Relaxed structures from a DFT study of an extra Br atom in amorphous Ti42Si8N50

They can include metastable forms, forms that only their symmetry keeps from distorting, and reference structures, such as a clean host or a free molecule. Many lattices were held, and may come from another functional. Learned potentials proposed many of the starting structures, and made any amorphous part.

A cell of the glass after its guest was taken out (60 N, 10 Si and 50 Ti atoms), relaxed in r2SCAN:
120
Lattice="11.0318 0.0463 0.2321 0.0464 11.0283 -0.0141 0.2326 -0.0146 11.0968" pbc="T T T"
N 0.075 1.102 0.038
Ti 2.117 1.553 0.301
N 0.818 9.247 0.29
Ti 2.8 9.646 0.437
N 4.402 1.63 0.491
Ti 6.658 1.642 0.954
Ti 6.162 5.221 1.016
N 8.58 2.16 1.323
Si 8.542 6.104 1.379
N 9.516 7.651 1.406
N 1.469 5.896 1.486
Si 6.219 7.911 1.47
Ti 10.576 2.631 1.56
N 1.56 3.005 1.663
Ti 0.304 10.778 1.696
N 2.357 0.137 1.809
Ti 0.812 7.929 1.774
N 2.754 8.28 1.788
N 9.265 10.405 1.859
N 5.171 6.628 2.095
Ti 4.288 0.665 2.348
Ti 3.274 6.577 2.377
Si 8.849 8.866 2.475
N 6.304 0.941 2.734
N 5.963 4.02 2.695
Ti 1.263 4.48 2.803
N 7.096 8.676 2.797
Ti 8.744 0.968 2.991
Ti 1.802 1.675 3.1
Si 9.567 4.962 3.128
N 0.645 9.38 3.118
N 10.748 1.352 3.358
Ti 2.747 9.285 3.524
N 3.777 1.991 3.636
N 3.117 4.958 3.602
N 4.413 10.267 3.798
Ti 5.202 5.335 3.904
Ti 5.699 2.61 4.006
N 9.15 8.207 4.134
N 3.146 7.532 4.248
Si 8.194 3.488 4.252
Si 7.403 7.897 4.324
Ti 6.298 10.672 4.256
Si 10.317 6.817 4.415
Ti 0.679 10.829 4.494
N 8.194 0.179 4.624
Ti 1.87 6.128 4.778
N 6.604 6.451 4.762
Ti 2.986 3.393 4.95
N 0.924 4.268 4.95
N 1.738 1.565 5.236
Ti 3.578 0.522 5.308
Ti 10.93 2.59 5.55
N 5.033 3.992 5.5
N 2.105 9.783 5.486
N 5.717 0.985 5.611
N 6.937 9.03 5.565
N 8.895 3.317 5.872
Ti 8.893 9.904 5.89
N 10.439 0.071 6.127
Ti 7.672 1.528 6.066
Ti 6.999 4.611 6.222
Ti 3.085 8.175 6.22
N 2.32 6.314 6.575
Ti 6.22 7.308 6.551
Si 9.815 6.839 6.723
Ti 4.936 2.457 6.945
Ti 1.077 4.498 6.928
Ti 4.032 5.282 7.009
N 8.153 6.419 6.96
Ti 0.712 9.634 6.954
N 2.938 3.59 7.124
N 9.99 8.548 7.069
N 4.706 8.556 7.241
Ti 6.297 9.94 7.339
N 3.659 0.807 7.368
Ti 1.924 1.761 7.358
N 8.135 10.918 7.504
N 11.04 2.744 7.593
N 6.938 2.785 7.615
N 5.877 5.696 7.706
N 10.853 5.939 7.792
Ti 9.052 3.308 7.859
N 0.906 0.171 8.034
Ti 9.985 0.712 8.023
N 2.026 8.639 8.069
Ti 1.718 6.775 8.462
Ti 8.85 9.065 8.633
Ti 3.712 9.736 8.623
N 6.874 8.514 8.742
Ti 7.274 1.103 8.925
N 3.426 5.987 8.945
Ti 7.665 6.505 8.888
N 5.553 10.949 8.9
Ti 6.454 4.191 9.024
N 4.751 3.133 9.226
N 8.456 4.686 9.213
Ti 4.988 7.077 9.208
Ti 4.048 1.262 9.339
Ti 2.97 4.069 9.278
N 2.16 2.287 9.426
N 9.18 1.976 9.512
Ti 0.228 2.573 9.553
Ti 10.193 5.622 9.609
N 9.24 7.37 9.596
N 10.018 10.043 9.778
Ti 0.88 10.613 9.893
N 2.856 10.929 10.063
N 0.69 6.644 10.2
N 4.385 8.744 10.188
Ti 6.198 9.638 10.248
N 6.143 6.015 10.273
N 7.303 0.199 10.84
Ti 10.506 8.232 10.767
Ti 8.733 3.514 10.862
N 6.688 3.377 11.002
Si 1.3 5.165 11.006
Ti 9.327 0.55 11.051
Si 4.894 3.248 11.064
N 10.803 4.137 11.093

A cell of the glass after its guest was taken out (60 N, 10 Si and 50 Ti atoms), relaxed in r2SCAN:
120
Lattice="11.0318 0.0463 0.2321 0.0464 11.0283 -0.0141 0.2326 -0.0146 11.0968" pbc="T T T"
N 0.02 1.054 0.009
Ti 2.049 1.528 0.22
N 0.837 9.203 0.33
N 4.397 1.55 0.466
Ti 2.786 9.689 0.468
Ti 6.601 1.577 0.958
Ti 6.236 5.203 1.062
N 8.54 2.112 1.307
N 2.052 6.063 1.335
Si 8.603 6.117 1.393
Si 6.355 7.894 1.43
Ti 10.555 2.699 1.506
N 9.574 7.654 1.51
N 1.51 3.006 1.581
Ti 2.847 4.28 1.656
Ti 0.303 10.783 1.707
N 2.31 0.191 1.804
Ti 0.893 7.957 1.851
N 2.833 8.45 1.892
N 9.263 10.399 1.89
N 5.331 6.645 2.135
Ti 4.231 0.68 2.362
Ti 3.496 6.848 2.539
N 5.951 3.972 2.637
Si 8.885 8.867 2.557
N 6.257 0.922 2.732
N 7.133 8.666 2.805
Ti 8.751 0.986 3.001
Ti 1.718 1.736 3.056
Si 9.602 4.949 3.124
N 0.631 9.395 3.15
N 10.715 1.406 3.337
N 3.255 5.002 3.492
N 3.719 2.069 3.568
Ti 2.71 9.349 3.63
N 4.359 10.332 3.817
Ti 5.296 5.296 3.887
Ti 5.665 2.595 4.015
Si 8.153 3.526 4.228
N 9.134 8.205 4.222
Si 7.365 7.885 4.346
Ti 6.269 10.676 4.271
N 3.212 7.591 4.358
Si 10.311 6.788 4.462
Ti 0.634 10.886 4.494
N 8.162 0.182 4.629
Ti 1.921 5.991 4.675
Ti 2.941 3.42 4.936
N 6.61 6.447 4.867
N 0.908 4.25 5.005
N 1.688 1.596 5.208
Ti 3.514 0.568 5.306
N 5.002 3.999 5.488
N 6.864 9.054 5.535
N 2.05 9.836 5.545
N 5.676 1.006 5.596
Ti 10.899 2.671 5.558
N 8.83 3.351 5.859
Ti 8.84 9.866 5.898
Ti 7.65 1.557 6.034
N 10.379 0.06 6.114
Ti 6.946 4.705 6.207
Ti 3 8.197 6.245
N 2.267 6.344 6.564
Ti 6.369 7.385 6.72
Si 9.822 6.831 6.79
Ti 4.929 2.449 6.902
Ti 1.064 4.561 6.947
Ti 4.015 5.24 6.882
Ti 0.657 9.732 6.985
N 2.902 3.589 7.092
N 8.158 6.439 7.076
N 10.013 8.553 7.103
N 3.621 0.826 7.34
Ti 1.889 1.801 7.338
N 4.637 8.461 7.283
Ti 6.255 9.904 7.344
N 8.06 10.872 7.506
N 6.888 2.755 7.621
N 10.993 2.813 7.563
N 5.766 5.668 7.704
Ti 8.978 3.289 7.828
Ti 9.84 0.702 7.937
N 10.843 5.956 7.885
N 0.758 0.31 8.116
N 1.916 8.745 8.16
Ti 1.58 6.878 8.379
N 6.835 8.421 8.744
Ti 8.835 8.993 8.655
Ti 3.705 9.677 8.691
Ti 7.191 1.046 8.937
N 5.483 10.888 8.914
Ti 6.383 4.167 9.016
Ti 7.676 6.467 9.04
Ti 2.95 4.014 9.148
N 8.442 4.634 9.227
Ti 4.936 7.036 9.232
Ti 3.996 1.236 9.272
N 4.71 3.123 9.262
N 2.134 2.287 9.417
N 3.165 6.096 9.351
N 9.124 1.889 9.48
Ti 11.198 2.47 9.705
N 9.245 7.319 9.682
Ti 10.276 5.477 9.77
N 9.971 9.967 9.841
Ti 0.861 10.507 9.876
N 2.817 10.922 10.038
N 0.696 6.644 10.242
N 4.361 8.712 10.244
Ti 6.19 9.57 10.238
N 6.083 5.956 10.282
Ti 8.651 3.365 10.78
Si 2.067 5.739 10.765
Ti 10.48 8.191 10.846
N 7.268 0.131 10.855
N 6.622 3.342 11.003
N 10.577 3.884 10.984
Ti 9.283 0.45 11.09
Si 4.866 3.176 11.071

A cell of the glass after its guest was taken out (60 N, 10 Si and 50 Ti atoms), relaxed in r2SCAN:
120
Lattice="11.0318 0.0463 0.2321 0.0464 11.0283 -0.0141 0.2326 -0.0146 11.0968" pbc="T T T"
N 0.029 1.032 0.066
Ti 2.111 1.414 0.332
N 0.829 9.124 0.396
N 4.391 1.639 0.515
Ti 2.908 9.486 0.459
Ti 6.578 1.65 0.989
N 4.815 9.943 1.092
N 2.2 6.394 1.163
N 8.525 2.137 1.323
Si 8.744 6.083 1.308
Ti 6.561 4.981 1.445
N 9.618 7.638 1.488
Si 6.121 7.79 1.486
Ti 10.566 2.643 1.567
N 1.553 2.99 1.604
Ti 2.76 4.404 1.551
N 4.482 8.685 1.622
Ti 0.253 10.719 1.723
N 2.304 0.079 1.919
N 9.218 10.381 1.873
Ti 0.801 7.9 2.038
N 5.375 6.324 2.139
Ti 4.292 0.563 2.303
Ti 3.57 7.095 2.356
Si 8.827 8.831 2.49
N 7.079 8.592 2.74
N 6.327 0.889 2.775
N 6.166 3.848 2.898
Ti 8.64 0.958 2.996
Ti 1.763 1.734 3.114
Si 9.559 4.857 3.115
N 0.519 9.4 3.193
N 10.737 1.37 3.34
N 3.249 4.993 3.383
Ti 2.617 9.541 3.465
N 3.742 1.976 3.649
N 2.618 7.642 3.917
N 4.37 10.268 3.934
Ti 5.202 5.237 3.955
Ti 5.626 2.47 4.134
N 9.097 8.168 4.152
Si 8.138 3.431 4.256
Si 7.364 7.85 4.299
Ti 6.254 10.639 4.277
Si 10.264 6.753 4.364
Ti 1.898 5.878 4.511
Ti 0.568 10.911 4.49
N 8.179 0.12 4.654
N 6.597 6.383 4.721
Ti 2.962 3.334 4.986
N 0.899 4.135 4.957
Ti 3.508 0.503 5.339
N 1.696 1.556 5.273
N 2.039 9.827 5.449
Ti 10.863 2.598 5.597
N 5.011 3.914 5.554
N 6.882 8.956 5.565
N 5.699 0.955 5.657
N 8.882 3.3 5.892
Ti 8.84 9.822 5.903
Ti 7.662 1.488 6.057
Ti 2.986 8.105 6.06
N 10.379 0.044 6.171
Ti 6.988 4.549 6.275
N 2.251 6.238 6.385
Ti 6.107 7.208 6.466
Si 9.814 6.784 6.693
Ti 1.083 4.487 6.894
Ti 4.037 5.226 6.87
N 8.137 6.343 6.898
Ti 0.667 9.653 6.916
Ti 4.881 2.389 6.998
N 2.903 3.526 7.119
N 9.97 8.494 7.081
N 4.614 8.532 7.165
N 3.604 0.728 7.418
Ti 1.887 1.708 7.388
Ti 6.295 9.81 7.399
N 8.099 10.819 7.537
N 6.912 2.716 7.623
N 11.01 2.714 7.621
N 5.839 5.658 7.796
N 10.803 5.867 7.786
Ti 9.015 3.245 7.875
N 1.997 8.589 7.91
Ti 9.91 0.612 8.05
N 0.874 0.119 8.126
Ti 1.592 6.774 8.208
Ti 3.565 9.806 8.449
Ti 7.666 6.463 8.748
N 6.804 8.389 8.74
Ti 8.817 8.957 8.695
Ti 4.817 7.303 8.833
Ti 7.239 1.008 8.944
N 5.52 10.896 8.872
Ti 6.441 4.083 8.983
Ti 2.95 3.96 9.139
N 8.409 4.643 9.246
N 3.242 6.035 9.174
N 4.726 3.091 9.269
Ti 4.042 1.198 9.433
N 9.152 1.871 9.513
N 2.152 2.244 9.49
N 9.234 7.279 9.625
Ti 10.242 5.475 9.707
Ti 11.208 2.481 9.776
N 9.986 9.941 9.853
N 4.204 8.662 10.006
Ti 0.867 10.5 9.988
N 0.739 6.643 10.083
N 2.857 10.848 10.152
Ti 5.957 9.652 10.373
Si 2.166 5.87 10.646
Ti 8.684 3.363 10.783
Ti 10.527 8.147 10.806
N 7.233 0.222 10.857
N 10.604 3.88 10.977
Ti 9.246 0.446 11.088
Si 4.832 3.263 11.091
N 6.562 3.578 11.093

A cell of the glass with one added Br atom (1 Br, 60 N, 10 Si and 50 Ti atoms), relaxed in r2SCAN:
121
Lattice="11.0318 0.0463 0.2321 0.0464 11.0283 -0.0141 0.2326 -0.0146 11.0968" pbc="T T T"
N 0.129 1.044 0.027
Ti 2.235 1.336 0.295
N 4.475 1.099 0.407
N 0.704 9.138 0.389
Br 3.91 4.376 0.457
Ti 2.701 9.421 0.574
Ti 6.321 5.387 0.912
Ti 6.743 2.373 1.283
N 8.716 2.37 1.353
N 1.492 6.064 1.407
Si 8.7 6.063 1.41
N 9.403 7.726 1.526
Ti 10.736 2.573 1.592
N 1.686 2.921 1.635
Si 5.677 8.202 1.688
Ti 0.209 10.735 1.681
N 3.991 8.683 1.813
N 2.336 0.016 1.88
N 9.131 10.44 1.853
Ti 0.539 7.875 1.992
N 5.265 6.561 2.224
Ti 4.37 0.632 2.353
Ti 3.259 6.847 2.377
Si 8.638 8.925 2.533
N 6.118 3.909 2.6
N 6.397 0.977 2.725
Ti 1.456 4.503 2.681
Ti 8.662 1.032 2.945
N 6.88 8.794 2.868
Ti 1.866 1.64 3.081
Si 9.725 4.916 3.143
N 0.497 9.413 3.185
N 10.804 1.352 3.31
Ti 2.671 9.489 3.395
N 3.22 5.072 3.531
N 3.846 2.005 3.606
Ti 5.273 5.285 3.722
N 4.411 10.339 3.893
Ti 5.75 2.57 4.047
N 2.784 7.69 4.093
N 8.934 8.217 4.185
Ti 6.322 10.704 4.215
Si 8.266 3.612 4.4
Si 10.237 6.904 4.354
Si 7.187 7.967 4.418
Ti 0.519 10.897 4.471
N 8.258 0.194 4.618
Ti 1.924 6.101 4.767
Ti 3.067 3.414 4.89
N 1.031 4.293 4.913
N 6.351 6.575 4.925
N 1.833 1.587 5.246
Ti 3.599 0.528 5.3
N 5.082 4.043 5.442
N 1.959 9.912 5.47
N 5.796 1.052 5.608
Ti 11.118 2.66 5.62
N 6.797 9.169 5.625
N 9.206 2.99 5.762
Ti 8.733 9.936 5.922
Ti 7.76 1.581 6.049
N 10.365 0.136 6.218
Ti 6.888 4.973 6.231
Ti 2.867 8.311 6.156
N 2.357 6.379 6.621
Si 9.915 6.826 6.702
Ti 5.835 7.726 6.743
Ti 4.074 5.283 6.784
N 8.398 6.027 6.822
Ti 5.091 2.48 6.939
Ti 1.275 4.576 6.888
N 4.444 9.032 6.974
Ti 0.598 9.812 6.975
N 3.073 3.573 7.112
N 9.901 8.557 7.072
Ti 5.875 10.497 7.221
N 3.859 0.695 7.343
Ti 2.087 1.766 7.377
N 0.18 2.904 7.363
N 7.101 3.123 7.427
N 7.898 0.024 7.538
N 5.744 5.876 7.726
Ti 9.14 3.439 7.789
N 10.956 6.02 7.864
Ti 9.827 0.687 8.078
N 1.821 8.762 8.112
N 0.797 0.406 8.188
N 6.87 8.436 8.295
Ti 1.556 6.89 8.436
Ti 8.727 9.128 8.577
Ti 7.531 6.552 8.665
Ti 3.58 9.446 8.755
Ti 7.24 1.473 8.918
N 5.226 2.651 9.031
Ti 3.454 3.753 9.13
Ti 6.447 4.21 9.126
N 8.502 4.774 9.162
Ti 4.159 1.062 9.3
N 5.509 10.473 9.294
N 9.255 2.128 9.455
N 2.43 2.194 9.463
Ti 0.379 2.354 9.465
Ti 4.445 6.227 9.481
N 2.477 5.458 9.561
Ti 10.047 5.853 9.636
N 9.016 7.495 9.617
N 9.848 10.163 9.793
Ti 0.869 10.491 9.903
N 4.033 8.085 10.015
N 2.847 10.698 10.118
N 0.469 6.879 10.201
Ti 5.94 8.508 10.188
N 6.275 6.3 10.275
Ti 8.974 3.637 10.805
N 11.131 4.2 10.824
N 7.309 0.818 10.86
Si 1.278 5.506 10.881
Ti 10.266 8.396 10.882
Ti 9.276 0.719 11.016
N 6.991 3.726 11.002
Si 5.945 10.917 10.978

A cell of the glass after its guest was taken out (60 N, 10 Si and 50 Ti atoms), relaxed in r2SCAN:
120
Lattice="11.0318 0.0463 0.2321 0.0464 11.0283 -0.0141 0.2326 -0.0146 11.0968" pbc="T T T"
N 0.066 0.992 0.084
Ti 2.159 1.441 0.336
N 0.844 9.075 0.47
N 4.491 1.604 0.617
Ti 2.818 9.483 0.554
Ti 6.208 5.282 0.913
N 2.208 6.418 1.221
N 8.539 2.099 1.302
Si 8.765 5.986 1.287
Ti 6.556 2.289 1.538
Ti 10.642 2.658 1.527
Ti 2.848 4.395 1.518
N 9.421 7.658 1.497
N 1.581 3.027 1.604
Si 5.811 8.318 1.567
Ti 0.292 10.735 1.762
N 2.352 0.09 1.898
N 4.173 8.921 1.879
N 9.219 10.397 1.897
N 5.435 6.594 2.078
Ti 0.792 7.896 2.177
Ti 4.305 0.636 2.397
Ti 3.54 7.097 2.434
Si 8.725 8.87 2.513
N 5.999 3.832 2.559
N 6.306 0.89 2.831
N 6.973 8.769 2.83
Ti 8.729 0.984 3.036
Ti 1.764 1.728 3.093
Si 9.673 4.888 3.106
N 10.733 1.403 3.331
N 0.536 9.445 3.257
N 3.334 5.08 3.383
Ti 2.684 9.573 3.425
N 3.754 2.017 3.636
Ti 5.318 5.225 3.751
N 2.591 7.701 3.981
N 4.362 10.333 4.056
Ti 5.66 2.522 4.168
Si 8.151 3.529 4.236
N 9.013 8.184 4.164
Si 7.27 7.898 4.322
Ti 6.258 10.673 4.33
Si 10.223 6.802 4.407
Ti 0.604 10.938 4.547
Ti 1.951 5.929 4.561
N 8.199 0.184 4.677
N 6.494 6.463 4.808
Ti 2.963 3.403 4.962
N 0.926 4.233 4.952
N 1.679 1.627 5.239
Ti 3.496 0.571 5.375
N 4.988 4 5.5
N 2.014 9.913 5.537
Ti 10.895 2.69 5.578
N 6.868 9.041 5.573
N 5.68 1.005 5.718
N 8.858 3.361 5.851
Ti 8.794 9.854 5.929
Ti 7.658 1.581 6.072
Ti 2.897 8.234 6.134
N 10.355 0.112 6.165
Ti 6.933 4.713 6.175
N 2.25 6.354 6.449
Ti 6.269 7.392 6.667
Ti 3.983 5.253 6.826
Si 9.799 6.866 6.766
Ti 1.071 4.572 6.899
Ti 4.912 2.455 6.985
N 8.135 6.41 6.975
Ti 0.6 9.787 7.04
N 2.891 3.586 7.114
N 9.95 8.589 7.135
N 4.56 8.478 7.184
Ti 6.201 9.943 7.304
N 3.577 0.781 7.398
Ti 1.863 1.806 7.365
N 8.04 10.857 7.542
N 6.92 2.798 7.598
N 10.991 2.83 7.592
N 5.745 5.663 7.643
Ti 8.983 3.289 7.818
N 10.803 5.943 7.849
Ti 9.816 0.738 7.933
N 1.919 8.703 8.037
N 0.719 0.352 8.249
Ti 1.548 6.836 8.284
N 6.788 8.368 8.623
Ti 3.656 9.601 8.669
Ti 8.784 9.076 8.812
Ti 7.705 6.467 8.915
Ti 7.15 0.922 9.018
Ti 6.4 4.162 8.988
N 5.446 10.821 8.988
Ti 2.991 3.967 9.144
Ti 4.925 6.98 9.131
N 4.758 3.012 9.21
N 8.455 4.621 9.226
N 3.165 6.036 9.236
Ti 3.96 1.169 9.283
N 9.095 1.834 9.509
Ti 0.221 2.303 9.482
N 2.178 2.261 9.501
N 9.22 7.34 9.655
Ti 10.265 5.451 9.794
N 10.131 9.868 9.894
Ti 0.906 10.466 10.013
N 4.267 8.549 10.145
N 6.149 6.007 10.22
N 0.721 6.619 10.162
Ti 6.161 9.412 10.167
N 2.873 10.811 10.177
N 7.638 10.633 10.487
Ti 8.684 3.291 10.741
Si 2.15 5.871 10.722
N 6.627 3.402 10.933
N 10.586 3.801 10.939
Ti 10.495 8.116 10.903
Si 4.861 3.155 11.012
Ti 9.209 0.36 11.14

A cell of the glass after its guest was taken out (60 N, 10 Si and 50 Ti atoms), relaxed in r2SCAN:
120
Lattice="11.0318 0.0463 0.2321 0.0464 11.0283 -0.0141 0.2326 -0.0146 11.0968" pbc="T T T"
N 0.13 1.103 0.044
Ti 2.249 1.368 0.314
N 4.481 1.18 0.392
N 0.699 9.177 0.394
Ti 2.694 9.439 0.548
Ti 6.29 5.356 0.946
Ti 6.698 2.373 1.273
N 8.687 2.387 1.367
Si 8.684 6.051 1.377
N 1.495 6.071 1.534
N 9.384 7.731 1.472
Ti 10.731 2.609 1.614
N 1.773 2.941 1.586
Si 5.658 8.202 1.659
Ti 0.204 10.774 1.707
N 3.974 8.684 1.808
N 2.35 0.026 1.863
N 9.127 10.461 1.862
Ti 0.537 7.911 2.03
N 5.226 6.533 2.16
Ti 4.387 0.632 2.347
Ti 3.241 6.858 2.38
N 6.043 3.914 2.542
Si 8.626 8.927 2.498
N 6.402 0.98 2.724
Ti 1.476 4.449 2.692
N 6.868 8.782 2.845
Ti 8.653 1.054 2.955
Ti 1.887 1.642 3.075
Si 9.714 4.936 3.13
N 0.509 9.439 3.185
N 10.812 1.38 3.342
Ti 2.697 9.502 3.378
N 3.209 5.06 3.53
N 3.854 1.987 3.615
Ti 5.247 5.274 3.714
N 4.429 10.324 3.881
N 2.697 7.67 4.038
Ti 5.742 2.567 4.058
N 8.928 8.226 4.155
Ti 6.334 10.717 4.231
Si 8.251 3.621 4.369
Si 10.198 6.913 4.357
Si 7.184 7.979 4.404
Ti 0.573 10.892 4.498
N 8.257 0.224 4.635
Ti 1.828 6.09 4.719
Ti 3.063 3.393 4.894
N 1.027 4.236 4.891
N 6.362 6.579 4.911
N 1.832 1.548 5.232
Ti 3.619 0.507 5.301
N 5.059 4.061 5.434
N 1.992 9.859 5.466
N 5.799 1.06 5.624
Ti 11.085 2.598 5.56
N 6.813 9.181 5.622
N 9.186 3.037 5.744
Ti 8.75 9.964 5.944
Ti 7.766 1.607 6.063
N 10.394 0.094 6.206
Ti 6.879 4.953 6.231
Ti 2.902 8.242 6.159
N 2.279 6.31 6.519
Si 9.917 6.782 6.716
Ti 5.835 7.739 6.736
Ti 4.055 5.332 6.787
Ti 5.049 2.51 6.937
Ti 1.222 4.504 6.886
N 8.422 5.927 6.856
N 3.05 3.517 7.024
N 4.461 9.078 6.952
Ti 0.617 9.679 6.956
N 9.873 8.516 7.067
Ti 5.854 10.536 7.234
N 3.857 0.707 7.344
Ti 2.027 1.67 7.343
N 7.953 0.064 7.546
N 7.094 3.14 7.479
N 11.171 2.809 7.603
N 5.75 5.887 7.697
Ti 9.16 3.573 7.764
N 10.949 5.923 7.856
N 1.897 8.566 7.995
N 0.898 0.195 8.104
Ti 9.947 0.734 8.1
N 6.882 8.428 8.318
Ti 1.776 6.677 8.467
Ti 8.743 9.121 8.592
Ti 7.544 6.538 8.709
Ti 3.53 9.478 8.713
Ti 7.384 1.531 8.908
N 5.067 2.791 9.014
Ti 3.286 3.833 9.003
Ti 6.368 4.25 9.136
N 8.484 4.802 9.225
Ti 4.137 1.131 9.298
N 5.475 10.504 9.283
N 2.354 2.222 9.447
Ti 4.417 6.331 9.435
N 9.292 2.167 9.474
Ti 0.364 2.542 9.513
Ti 10.126 5.819 9.643
N 9.085 7.469 9.58
N 9.879 10.154 9.803
Ti 0.834 10.573 9.946
N 4.009 8.161 10.021
N 2.789 5.401 10.084
N 2.834 10.715 10.101
N 0.569 6.817 10.205
Ti 5.916 8.565 10.173
N 6.202 6.276 10.276
N 7.326 0.806 10.829
Ti 8.932 3.668 10.829
Ti 10.341 8.353 10.846
N 11.145 4.225 10.944
Si 5.924 10.969 10.95
Ti 9.276 0.741 11.047
N 6.888 3.698 10.972
Si 1.336 5.505 11.022

A cell of the glass after its guest was taken out (60 N, 10 Si and 50 Ti atoms), relaxed in r2SCAN:
120
Lattice="11.0318 0.0463 0.2321 0.0464 11.0283 -0.0141 0.2326 -0.0146 11.0968" pbc="T T T"
N 0.065 0.951 0.031
Ti 2.115 1.437 0.307
N 0.823 9.069 0.417
N 4.374 1.594 0.517
Ti 2.806 9.515 0.575
Ti 6.603 1.566 0.952
Ti 6.151 5.207 1.007
N 8.566 2.074 1.277
Si 8.707 5.963 1.265
Ti 10.6 2.594 1.436
N 1.861 6.234 1.381
N 9.397 7.642 1.454
N 1.554 2.996 1.594
Si 5.739 8.284 1.57
Ti 0.28 10.708 1.73
N 2.33 0.081 1.88
N 4.098 8.851 1.875
N 9.222 10.372 1.881
Ti 0.662 7.888 2.024
N 5.318 6.584 2.068
Ti 4.262 0.657 2.389
Ti 3.395 6.993 2.425
Si 8.689 8.853 2.473
N 5.969 3.986 2.622
Ti 1.463 4.617 2.584
N 6.285 0.928 2.742
N 6.945 8.74 2.807
Ti 8.743 0.97 3.002
Ti 1.758 1.719 3.075
Si 9.701 4.926 3.079
N 0.6 9.411 3.229
N 10.738 1.351 3.319
N 3.183 5.1 3.532
Ti 2.717 9.484 3.458
N 3.76 2.039 3.605
Ti 5.217 5.323 3.788
Ti 5.688 2.614 3.991
N 4.381 10.387 3.975
N 9.015 8.192 4.135
Si 8.205 3.513 4.202
N 3.002 7.703 4.212
Si 7.262 7.903 4.31
Ti 6.271 10.697 4.299
Si 10.241 6.824 4.392
Ti 0.646 10.906 4.535
N 8.189 0.188 4.637
Ti 1.926 6.154 4.743
N 6.539 6.454 4.814
Ti 2.982 3.43 4.89
N 0.96 4.338 4.865
N 1.698 1.647 5.213
Ti 3.542 0.599 5.338
N 5.03 4.023 5.449
Ti 10.932 2.729 5.529
N 6.855 9.061 5.548
N 2.078 9.915 5.544
N 5.704 1.053 5.619
N 8.886 3.347 5.829
Ti 8.836 9.853 5.869
Ti 7.657 1.552 6.048
N 10.381 0.081 6.137
Ti 6.978 4.712 6.15
Ti 3.022 8.284 6.206
N 2.359 6.397 6.583
Ti 6.354 7.382 6.691
Si 9.855 6.828 6.758
Ti 4.924 2.477 6.944
Ti 1.13 4.59 6.873
Ti 4.074 5.259 6.854
N 8.186 6.406 6.979
N 10.044 8.553 7.047
Ti 0.67 9.78 7.015
N 2.948 3.611 7.089
Ti 1.911 1.839 7.346
N 4.65 8.471 7.269
Ti 6.262 9.901 7.348
N 3.627 0.843 7.362
N 11.045 2.876 7.538
N 8.056 10.86 7.5
N 6.933 2.773 7.585
N 5.805 5.664 7.678
Ti 9.022 3.259 7.799
N 10.884 5.948 7.842
Ti 9.819 0.667 7.928
N 0.739 0.37 8.212
N 1.937 8.766 8.156
Ti 1.608 6.876 8.392
Ti 8.877 8.973 8.627
N 6.881 8.4 8.691
Ti 3.735 9.624 8.742
Ti 7.173 1.026 8.948
Ti 7.711 6.425 8.945
N 5.476 10.838 8.945
Ti 6.421 4.133 8.986
N 4.781 3.023 9.194
Ti 3.023 4.01 9.177
N 8.493 4.594 9.202
Ti 4.947 6.981 9.217
Ti 4.003 1.199 9.302
N 3.19 6.074 9.383
N 9.132 1.837 9.468
Ti 0.229 2.249 9.46
N 2.205 2.279 9.478
N 9.273 7.288 9.58
Ti 10.315 5.417 9.772
N 9.993 9.899 9.862
Ti 0.92 10.409 9.914
N 6.18 5.952 10.238
N 0.704 6.605 10.195
N 4.392 8.605 10.208
Ti 6.25 9.503 10.226
N 2.869 10.822 10.158
Ti 8.69 3.307 10.738
Si 2.038 5.678 10.809
Ti 10.45 8.112 10.845
N 7.259 0.105 10.864
N 10.617 3.783 10.935
N 6.665 3.296 10.951
Ti 9.286 0.387 11.086
Si 4.875 3.2 11.051
